First-principles data

According to optB88-vdW//rev-vdW-DF2, CCHCCO* → CCHC* + CO* on Ru(10-11) (remark: not checked against measurements) has a reaction energy relative to isolated adsorbed species, without coadsorbate interactions of -0.62 eV.
At the r2SCAN-D4//ωB97X-D3(BJ) level, the gas-phase dissociative ionization e⁻ + ZnMe(SiMe3) → ZnMe + SiMe3⁺ + 2 e⁻ (remark: not checked against measurements) shows a thermochemical threshold Eth(0 K) of 9.02 eV.
At the ωB97M-V//r2SCAN+rVV10 level, hexafluorobutadiene adsorbed on fluorinated monoclinic HfO2(001), with 7.6 bridging F per nm² (associative (non-dissociative) adsorption at 0.95 nm⁻²) (remark: not checked against measurements; one of several forms of this termination; the surface is metastable, as it has a lower form; at best metastable, as a reacted form is lower in r2SCAN+rVV10) shows an energy of adsorption, negative when adsorption is favorable of -0.98 eV.
According to ωB97M-V//ωB97X-D3(BJ), gaseous TaF2Cl3 (name: trichlorodifluorotantalum) has a Ta 5d weight in the excess-electron MO of the relaxed anion of 67 %, a Cl 3p weight in the excess-electron MO of the relaxed anion of 24 %, a fraction of the relaxed anion's excess-electron orbital outside the occupied free-atom shells of 8 % and a root-mean-square orbital radius r_rms of the excess electron (relaxed anion) of 1.7 Å.
According to HSE06, substitutional niobium on the indium site in c-In2O3 (Wyckoff position 24d, coordinated by 6 O at an average distance of 2.19 Å) (remark: a further charge may be stable) has a highest stable charge state of 2 e and a lowest stable charge state of 0.00 e.
At the r2SCAN with HSE06 band edges level, substitutional erbium on the cadmium site in zinc-blende CdS (remark: a further charge may be stable; this method missed its lab check) shows a highest stable charge state of 1 e and a lowest stable charge state of 0.00 e.
At the HSE06 level, boron at an interstitial site in rhombohedral YOF (μi = μi(pure element) for every species) (remark: a lower state may be missing; not checked against measurements) shows a defect formation energy with EF halfway between the VBM and CBM of 1.53 eV, a ground-state defect charge for EF − EV = Eg/2 of 3 e, a ΔEf(q = +3) with the Fermi energy at the VBM of -8.41 eV, a ΔEf(q = +1) with the Fermi energy at the VBM of 0.49 eV, a ΔEf(q = 0) with the Fermi energy at the VBM of 5.19 eV and a ΔEf(q = -1) with the Fermi energy at the VBM of 10.30 eV.
At the r2SCAN on r2SCAN+rVV10 geometries level, a T-phase (P42/nmc) Hf0.5Zr0.5O2 (101) film with 6 layers of metal ions and vacuum on both sides (indexed on a 3.6 × 3.6 × 5.2 Å cell, Hf and Zr in alternate planes, bare, doped with 1 Si for Hf per 45 Å² cell, dopants in the outermost cation layer) (remark: not checked against measurements; the doped film is only metastable) shows a Si solution energy E_sol (α-cristobalite as source, monoclinic HfO2 as by-product) of 0.726 eV per Si and a doping-induced change in the vacuum level difference (dopant-side surface minus opposite surface) of 0.88 eV.
At the scalar-relativistic r2SCAN level, a pair of neutral Ag and Hf atoms in vacuum (lowest electronic state found, unrestricted calculation) shows a net number of unpaired spins at a separation of 0.9 Å of 3, a net number of unpaired spins at a separation of 1 Å of 3, a net number of unpaired spins at a separation of 1.1 Å of 3, a net number of unpaired spins at a separation of 1.2 Å of 3, a net number of unpaired spins at a separation of 1.3 Å of 3 and a net number of unpaired spins at a separation of 1.4 Å of 3.
At the ωB97M-V//ωB97X-D3(BJ) level, the gas-phase dissociation P(NH2)2⁻ → P(NH2) + NH2⁻ (remark: not checked against measurements; a ground state's spin is unsure) shows a ΔE of dissociation at 0 K of 3.04 eV.
At the r2SCAN-D4//ωB97X-D3(BJ) level, gaseous TaClBr⁻ (triplet, anion of: bromochlorotantalum) (remark: the singlet is spin-contaminated, so the true gap is probably about twice this; a ground state's spin is unsure) shows a ΔE_elec(singlet − triplet) of -0.09 eV.
According to transition-state theory on optB88-vdW//r2SCAN+rVV10, the reaction Ru(EtCp)2 → C14H17Ru* + H* (by C-H scission; Ru(EtCp)2 = bis(ethylcyclopentadienyl)ruthenium) at a full inhibitor layer of ethanethiol (bound by EtSH → C2H5S* + ½ H2; 6.1 per nm²), less one molecule per cell, on clean (111) surface of copper (1.48 nm² supercell, gas pressure 10 Pa) (remark: not checked against measurements; with estimated vibrations) has an Arrhenius Ea of the reaction from the adsorbed state at 250 °C of 1.59 eV, a log10 of the rate constant from the adsorbed state in s⁻¹ at 250 °C of -1.4, a log10 of the reverse rate constant in s⁻¹ at 250 °C of 9.1 and a log10 of the reaction probability per surface collision at 250 °C of -11.1.
At the PBEsol on HSE06 geometries level, oxygen at an interstitial site paired with a silicon vacancy in beta-Si3N4 (charge +3, spin 1/2, about C1 symmetry, nucleus: N with 2 N at 1.35 to 1.36 Å and 1 O at 1.37 Å, part of the defect and with the most spin) shows an a_iso(¹⁴N) of 46.4 MHz, a ¹⁴N anisotropic hyperfine constant b (A∥ = a + 2b) of 26.0 MHz, a ¹⁴N quadrupole coupling constant e²qQ/h of -6.05 MHz and a Voronoi spin population of the atom of 0.402 electrons.
According to r2SCAN-D4//ωB97X-D3(BJ), gaseous CHBrI2 (name: bromodiiodomethane) (remark: not checked against measurements) has an adiabatic ionization energy (AIE) including structural rearrangement of the cation of 8.94 eV, a vertical electron affinity EA_v of 0.97 eV, an adiabatic electron affinity Eea of 1.76 eV and a negative-ion vertical detachment energy of 2.54 eV.
At the r2SCAN+rVV10//rev-vdW-DF2 level, CH3F(ads) on the mixed Ni–Si termination of NiSi(010) (unit cell edges b < a < c) (remark: the same calculation in rev-vdW-DF2 missed its lab check) shows an Ead (negative = bound) of -0.28 eV and a formation energy E_f with respect to gaseous CH4, HF and H2 of 0.92 eV.
At the PBEsol ΔSCF on r2SCAN+rVV10 geometries level, a surface Zn atom (bonded to 3 O, and to Cl of the adsorbate; 2.6 Å below the adsorbate-free surface's top heavy atom) beside reacted MoO2Cl2 (split into ClMoO2 (on F, O and Zn) and Cl (on Zn)) on fluorinated wurtzite ZnO(10-10), with 11.9 F per nm² (adsorbed at an areal density of 0.75/nm²) (remark: its lab check passed, but had no case like this; the surface is metastable, as it has a lower form; other products may be lower) shows a Zn 2p3/2 chemical shift referenced to the substrate's own Zn 2p3/2 line of 0.20 eV.
According to LDA, Sm-doped tetragonal (P42/nmc) ZrO2 with Sm on 18.8% of cation sites and compensating vacancies on 4.69% of O sites (stress-free, Zr26Sm6O61 SQS supercell, one configuration) (remark: the same calculation in r2SCAN+rVV10 missed its lab check; the cell is held, and may deform if free; nearer to cubic than to tetragonal) has an average clamped static dielectric constant of 32.7, a lowest principal clamped static permittivity ε^S of 29.6, a middle eigenvalue of the static dielectric tensor at fixed strain of 33.1 and a maximum principal value of the clamped static dielectric tensor (constant strain) of 35.4.
At the ωB97M-V//ωB97X-D3(BJ) level, the gas-phase dissociative ionization e⁻ + ZrCl4(NHMe2) → ZrCl3(NHMe2)⁺ + Cl + 2 e⁻ (remark: not checked against measurements) shows a thermochemical threshold Eth(0 K) of 10.68 eV.
At the r2SCAN-D4//ωB97X-D3(BJ) level, dissociative ionization of gaseous SiF2BrI into SiFBrI + F⁺ + 2 e⁻ by electron impact (remark: not checked against measurements) shows a thermochemical threshold Eth(0 K) of 23.88 eV.
At the PW6B95-D3(BJ)//ωB97X-D3(BJ) (ωB97X-V for some structures) level, the gas-phase reaction Ru(cymene) + Si(OH)(NH2)3 → RuH(OSi(NH2)3)(cymene) (second reactant: a molecular model of a silanol on nitride; surface modeled: silicon nitride; cymene: p-cymene) (remark: not checked against measurements) shows a H(products) − H(reactants) at 298 K of -166.0 kJ/mol.
According to r2SCAN-D4/SMD//B3LYP-D4 with no outer waters, the conversion of singlet distorted octahedral [TiF2(OH)2(H2O)2] to singlet trigonal bipyramidal [TiF2(OH)2(H2O)] in aqueous solution (balanced with H2O(l)) (remark: not checked against measurements) has a ΔG⦵ at 25 °C of 8.5 kJ/mol.
At the r2SCAN + T-matrix and Boltzmann transport level, Ga on In's site in zinc-blende InAs in F-43m (neutral, 1e20 defects/cm³) (remark: this method missed its lab check; the host's gap nearly or wholly closes in this functional) shows an average phonon-defect relaxation rate 1/τ at 0.5 THz, mass mismatch only of 0.0097 ns⁻¹, an average phonon-defect relaxation rate 1/τ at 1 THz, mass mismatch only of 0.24 ns⁻¹, an average phonon-defect relaxation rate 1/τ at 1.5 THz, mass mismatch only of 3.7 ns⁻¹ and an average phonon-defect relaxation rate 1/τ at 2 THz, mass mismatch only of 11 ns⁻¹.
According to scalar-relativistic LDA, a pair of neutral F and Zn atoms in vacuum (lowest electronic state found, head-on collision, vs. center-of-mass energy) (remark: not checked against measurements) has a r_min(E = 1 eV) of 1.330 Å, a r_min(E = 3 eV) of 1.280 Å, a r_min(E = 10 eV) of 1.170 Å, a r_min(E = 30 eV) of 1.016 Å, a r_min(E = 100 eV) of 0.801 Å and a r_min(E = 300 eV) of 0.590 Å.
At the PBEsol level, a single Mg adatom on graphene (remark: the same calculation in r2SCAN+rVV10 missed its lab check on barriers) shows a hopping barrier along the easiest diffusion direction of 0.005 eV.
According to HSE06//r2SCAN+rVV10, the reaction S(surface) + H2O(g) → O(surface) + H2S(g) on single layer of MoS2 in which 8.6 S per nm² have been exchanged for O (1.40 nm² slab cell) (remark: not checked against measurements) has a mean reaction energy between zero coverage and this coverage of 1.60 eV and an avg. reaction energy, initial coverage 5.7 nm⁻², final coverage as stated of 1.77 eV.
According to ωB97M-V//r2SCAN+rVV10, SiH4 adsorbed on H-terminated Si(110) (one H per top-layer Si atom) (in-plane cell area 1.25 nm²) (remark: not checked against measurements) has an adsorption energy for molecular (undissociated) adsorption, negative if favorable of -0.19 eV.
According to LDA, polar orthorhombic ZrO2 (space group Pca2_1) with 12.5% of the cations replaced by La and 6.25% of the anions replaced by F (zero stress, single Zr28La4O60F4 SQS, lowest-energy unconstrained switching path found, 32 f.u. reversed) (remark: not checked against measurements) has a barrier height for polarization switching of 37.3 meV per formula unit.
At the r2SCAN+rVV10 level, a vacuum-separated Hf0.5Zr0.5O2 (010) slab containing 6 cation layers and constructed from the monoclinic structure (space group P21/c) (ordering: alternating Hf/Zr planes, surface substitution: O → NH, 2 per face per cell, cell area: 27 Å²) (remark: not checked against measurements) shows a mean cation–N bond length for 4-coordinate N at the surface of 2.17 Å, a mean QTAIM charge of surface N with 4 nearest-neighbour cations of -1.71 e, a mean surface M–(μ_2-NH2) distance of 2.29 Å, an average Bader charge on surface NH2 groups coordinated to 2 metal atoms of -0.65 e, a mean cation–O bond length for 2-coordinate O at the surface of 2.00 Å and a mean QTAIM charge of surface O with 2 nearest-neighbour cations of -1.28 e.
At the ωB97M-V/SMD//B3LYP-D4 level, the third transition state in the aqueous cleavage of the In-O bond of In(OH)2(H2O)-OIn(OH)2(H2O) (a cluster model of In2O3) by NH2OH (by its O) (3 further explicit waters, etchant at 1 mol/L, a path on which the metal first binds the new group; at this point: In-O breaks) shows a WBI of the In–O bond to the leaving group of 0.07, an intrinsic atomic orbital (IAO) charge on the In center of 1.56 e and an IAO charge q(O) of the leaving atom of -0.92 e.
According to a mean-field microkinetic model on RPBE//rev-vdW-DF2 (worse than guessing on published processes), the thermal ALD cycle MoO2I2 / purge / HCHO / purge for Mo on Mo(110) (doses: 10 Pa for 2 s then 100 Pa for 10 s, with 5 s purges) (remark: this model missed its lab check; saturation is unsure, as dense layers rebuild the surface; no growth of Mo, with solid C favoured; that may be false, as this functional puts deposition too far uphill) has a net growth per cycle (GPC) of Mo at 100 °C of 0.00 atoms/nm².
At the transition-state theory on HSE06-D3(BJ)//r2SCAN+rVV10 level, the reaction Hf(NMe2)3* → Hf(NMe2)2* + NMe2* (further dissociation; following Hf(NMe2)4 → Hf(NMe2)3* + NMe2*; the grafted Hf is bonded to three O of the surface) on bare anatase TiO2(101) (1.16 nm² cell) (remark: not checked against measurements) shows a log k (base 10, s⁻¹), 100 °C of -22.0, a log k (base 10, s⁻¹), 200 °C of -14.6, a log k (base 10, s⁻¹), 300 °C of -9.8 and a log k (base 10, s⁻¹), 400 °C of -6.4.
At the r2SCAN-D4//ωB97X-D3(BJ) level, the gas-phase dissociative ionization e⁻ + HfCl4(thf) → HfCl4⁺ + THF + 2 e⁻ (thf: tetrahydrofuran) (remark: not checked against measurements) shows a thermochemical threshold Eth(0 K) of 12.12 eV.